Simulation summary

formula & case & theory & remark & quadrupole coupling eQVzz/h of ²⁷Al [MHz] & field-gradient asymmetry η & net spin on the atom (in its Voronoi cell) [electrons] & net s spin on the atom (in its PAW sphere) [electrons] & net p spin on the atom (in its PAW sphere) [electrons] & net d spin on the atom (in its PAW sphere) [electrons] \\
\hline
θ-Al2O3 & V(Al)–V(O) pair, charge +2, spin 3/2, on the Al site with 4 O at a mean 1.77 Å and the O site with 3 Al at a mean 1.83 Å, about Cs symmetry, nucleus: Al with 4 O at 1.76 to 1.79 Å, 5.98 Å from the atom with the most spin, mean of 2 alike & HSE06 & the ground state is unsure & -7.17 & 0.59 & -0.003 & -0.002 & -0.003 & 0.001 \\